According to r²SCAN+rVV10, HfTaNb$_4$N$_6$ (P$\bar{6}$m2) (remark: doubtful: it includes the strain energy of another functional's geometry) has an enthalpy of formation of -1.51 eV per atom.
According to PET-OMat-S (machine-learned potential), ordered Ba$_{0.5}$Sr$_{0.5}$Ga$_3$Al$_{0.5}$In$_{0.5}$ (Imm2) has an enthalpy of formation of -0.38 eV per atom.
At the PET-OMat-S (machine-learned potential) level, V7Cr (I4/mmm) shows an enthalpy of formation of -0.01 eV per atom.
At the r²SCAN level, Ca$_2$FeRu$_3$Si$_2$P$_2$ (C2) shows an enthalpy of formation of -0.81 eV per atom.